DFT results

- NiTa2Cl12 (P-1), uniaxially strained by -1.2% along [100]: GW (G0W0@r2SCAN) theoretical bandgap energy 4.14 eV
- SiTe3 (P4/mmm): LDA (remark: doubtful) near-Fermi-level density of states (DOS, window half-width ≈ 0.2 eV) 0.477 states/eV per atom, average band velocity magnitude at EF 9.552 10⁵ m/s